revTPSS predicts that InPd7 [I4/mmm] has a volume of 15.0 Å³ per atom.
r2SCAN+rVV10 gives Ta24B6OTe47 [Pm] (no spin) a volume of 26.1 Å³ per atom.
r2SCAN meta-GGA gives Zn4MoHf [F-43m] a volume of 14.7 Å³ per atom.
r2SCAN meta-GGA predicts that Bi4Pd4Zr3 [I-42m] has a volume of 24.3 Å³ per atom.